Simulation summary

According to transition-state theory on rev-vdW-DF2//r²SCAN+rVV10, the reaction Hf(NMe2)4 → HfC8H24N4(H)* (in which the surface's O-H bond parts, with what it took from the surface in brackets; Hf(NMe2)4 = tetrakis(dimethylamido)hafnium) at a full inhibitor layer of hexamethyldisilazane (bound by SiMe3(NHSiMe3) + H* → SiC3H9* + SiC3H11N; 2.5 per nm²) on amorphous HfO2 with 6.7 OH per nm² (1.19 nm² cell, gas at 10 Pa) (remark: not checked against measurements; a product has no bond to the surface, and might desorb; one patch of a glass that a learned potential made; the product can fall back, so it assumes a further step that takes 1 s; with estimated vibrations) has a log10 of the net rate per site in s⁻¹ at 150 °C, ignoring competing reactions of -17.0, a log10 of the net rate per site in s⁻¹ at 250 °C, ignoring competing reactions of -17.7 and a log10 of the net rate per site in s⁻¹ at 350 °C, ignoring competing reactions of -18.2.
At the transition-state theory on optB88-vdW//r²SCAN+rVV10 level, the reaction MoOF4 → MoOF3* + F* at a full inhibitor layer of (dimethylamino)trimethylsilane (bound by SiMe3(NMe2) + H* → SiC3H9* + C2H7N; 2.8 per nm²) on a-SiO2 (4.1 OH/nm²) (cell footprint 1.45 nm², gas pressure set to 10 Pa) (remark: not checked against measurements; a product has no bond to the surface, and might desorb; an unconfirmed saddle; one patch of a glass that a learned potential made; the product can fall back, so it assumes a further step that takes 1 s; the slab has a lower form; with estimated vibrations) shows a log10 of the net rate per site in s⁻¹ at 250 °C, ignoring competing reactions of -8.3, a log10 of the net rate per site in s⁻¹ at 400 °C, ignoring competing reactions of -9.0 and a log10 of the net rate per site in s⁻¹ at 550 °C, ignoring competing reactions of -9.9.
At the transition-state theory on optB88-vdW//r²SCAN+rVV10 level, the reaction HfCp(NMe2)3 → Hf(C5H5)(NMe2)2* + NMe2* (HfCp(NMe2)3 = (cyclopentadienyl)tris(dimethylamido)hafnium) at a full inhibitor layer of benzotriazole (bound by benzotriazole → C6H5N3*; 2.0 per nm²) on clean W(110) (cell footprint 1.48 nm², gas pressure set to 10 Pa) (remark: not checked against measurements; an unconfirmed saddle; the product can fall back, so it assumes a further step that takes 1 s; with estimated vibrations) shows a log10 of the net rate per site in s⁻¹ at 150 °C, ignoring competing reactions of -24.6, a log10 of the net rate per site in s⁻¹ at 250 °C, ignoring competing reactions of -23.5 and a log10 of the net rate per site in s⁻¹ at 350 °C, ignoring competing reactions of -22.9.
According to transition-state theory on rev-vdW-DF2//r²SCAN+rVV10, the reaction [C4H9O3P]H* + MoOCl4 → [C4H9O3P]MoOCl3* + HCl at a full inhibitor layer of butylphosphonic acid (bound by BuPO3H2 + OH* → PC4H10O3* + H2O; 5.4 per nm²), less one molecule per cell, on a-Al2O3 (7.2 OH/nm²) (cell footprint 1.11 nm², gas pressure set to 10 Pa) (remark: not checked against measurements; a chelated product may be lower; one patch of a glass that a learned potential made; the reference layer relaxed to a lower form; the slab has a lower form; with estimated vibrations) has a log10 of the net rate per site in s⁻¹ at 250 °C, ignoring competing reactions of -3.9, a log10 of the net rate per site in s⁻¹ at 400 °C, ignoring competing reactions of -3.2 and a log10 of the net rate per site in s⁻¹ at 550 °C, ignoring competing reactions of -2.7.
At the transition-state theory on optB88-vdW//r²SCAN+rVV10 level, the reaction HfCl4 → HfCl3* + Cl* at a full inhibitor layer of aniline (bound by aniline → C6H6N* + ½ H2; 1.9 per nm²), less one molecule per cell, on bare Ru(0001) (1.57 nm² cell, gas at 10 Pa) (remark: not checked against measurements; the product can fall back, so it assumes a further step that takes 1 s; with estimated vibrations) shows a log10 of the net rate per site in s⁻¹ at 150 °C, ignoring competing reactions of -5.1, a log10 of the net rate per site in s⁻¹ at 250 °C, ignoring competing reactions of -4.0 and a log10 of the net rate per site in s⁻¹ at 350 °C, ignoring competing reactions of -3.3.
According to transition-state theory on r²SCAN+rVV10, the reaction [C4H10O3Si]H* + Hf(NMe2)4 → [C4H10O3Si]Hf(NMe2)3* + HNMe2 (Hf(NMe2)4 = tetrakis(dimethylamido)hafnium) at a full inhibitor layer of butyltrihydroxysilane (bound by Si(nBu)(OH)3 + NH2* → SiC4H11O3* + NH3; 3.4 per nm²), less one molecule per cell, on amorphous Si3N4 with 4.3 NH2 and 4.3 NH per nm² (1.16 nm² cell, gas at 10 Pa) (remark: not checked against measurements; an unconfirmed saddle; its edge-sharing tetrahedra may be unusually reactive; one patch of a glass that a learned potential made; the reference layer relaxed to a lower form; the separated products may be too high; the slab has a lower form; with estimated vibrations) has a log10 of the net rate per site in s⁻¹ at 150 °C, ignoring competing reactions of 4.1, a log10 of the net rate per site in s⁻¹ at 250 °C, ignoring competing reactions of 4.0 and a log10 of the net rate per site in s⁻¹ at 350 °C, ignoring competing reactions of 3.3.
At the transition-state theory on r²SCAN+rVV10 level, the reaction Hf(NMe2)4 → Hf(NMe2)3* + NMe2* (Hf(NMe2)4 = tetrakis(dimethylamido)hafnium) at a full inhibitor layer of aniline (bound by aniline → C6H6N* + ½ H2; 2.6 per nm²) on bare Mo(110) (1.54 nm² cell, gas at 10 Pa) (remark: not checked against measurements; from a constrained structure, not a true saddle; the final products' energy is unknown; with estimated vibrations) shows a log10 of the net rate per site in s⁻¹ at 150 °C, ignoring competing reactions of -34.4, a log10 of the net rate per site in s⁻¹ at 250 °C, ignoring competing reactions of -29.1 and a log10 of the net rate per site in s⁻¹ at 350 °C, ignoring competing reactions of -25.4.